Simulation summary

compound, space group, theory, relaxation-time-normalized electrical conductivity of the undoped crystal parallel to the a axis at 900 K [×10¹⁸ per Ω m s], intrinsic c-axis conductivity normalised by the relaxation time τ at 900 K [×10¹⁸ per Ω m s]
ordered Hf0.25Zr0.75S2, R-3m, HSE06 + SOC, 0.00076, 0.00076